Calculated properties

Q: What does PBE give for the (010) surface of Ba2LaNbO6 in C2/m (9.2 Å film)?
A: The surface energy is 1.0 J/m2.